## the gas-phase dissociative electron attachment e⁻ + In(O)Me → InO + CH3⁻
ωB97M-V//ωB97X-D3(BJ) results
remark: not checked against measurements
0 K thermochemical threshold energy: 2.09 eV